Computed values

Al3Ga5N5P3 (space group P3m1), In_Ga center (site 4 of 5), 1 out of 15
functional: r²SCAN
DOS within ~0.4 eV of E_F: 0.055 states/eV per atom

Cu8Pt2Rh (space group C2/m), neutral C_i center, relative to the pure elements, supercell of 33 atoms
functional: r²SCAN
formation enthalpy: 1.81 eV

PtIn2 (space group Fm-3m), Ga substituting for In, 6.25% Ga
functional: r²SCAN
DOS within ~0.4 eV of E_F: 0.401 states/eV per atom

Al3PAs2 (space group Imm2)
functional: TPSS
ΔH_f: -0.54 eV per atom